First-principles data

[LDA] Nb2SSe2Te [P3m1], P3m1 order with 27% unlike pairs (remark: doubtful: it includes the strain energy of another functional's geometry): configurational energy relative to the ordered P3m1 structure containing 8% unlike pairs = -3.017 meV/atom
[LDA] Mo2SSe2Te [P3m1], P3m1 order with 23% unlike pairs (remark: doubtful: it includes the strain energy of another functional's geometry): configurational energy relative to the ordered P3m1 structure containing 8% unlike pairs = -2.327 meV/atom